formula; space group; method; calculated E_g [eV]
Bi2Zr3LuLa4Sb2; C2, #5; HSE12s; 0.0
NbSCl2; C2, #5; HSE06+D3; 1.8